Computed values

| compound | system | theory | remark | intrinsic-atomic-orbital (IAO) charge of Si (ground state) [e] |
|---|---|---|---|---|
| SiO2 on (110) silicon | Si atom (bonded to 2 O at 1.58 Å and 1 Si at 2.29 Å; 0.0 Å from the defect's centre; 1.0 Å into the amorphous SiO2 from the interface) at a Si dangling bond (backed by two O and one Si) (charge +1; 1.0 Å into the amorphous SiO2 from the interface) in a stack | HSE06 | one small model of the interface | 1.40 |